Zr4RuRh (space group P4/mmm) by r2SCAN+SOC => electronic DOS in a window of about ±0.2 eV centered on the Fermi energy 0.740 states/eV per atom
Hf2Sn (space group I4/mmm, #139), (001) surface, film 19.2 angstroms in thickness by r2SCAN => electronic DOS in a window of about ±0.2 eV centered on the Fermi energy 0.978 states/eV per atom